Computed values

Within B2GP-PLYP-D3(BJ)//ωB97X-D3(BJ), the gas-phase EI fragmentation pathway H2SO4 + e⁻ → [SO2(OH)]⁺ + OH + 2e⁻ (parent molecule: sulfuric acid) (remark: not checked against measurements) is found to have a thermochemical threshold energy at 0 K of 13.29 eV.
Within ωB97M-V//ωB97X-D3(BJ), Br⁻ production by DEA to gas-phase CBr2I with CBrI as the neutral fragment (remark: not checked against measurements) is found to have a thermochemical threshold energy at 0 K of -0.87 eV.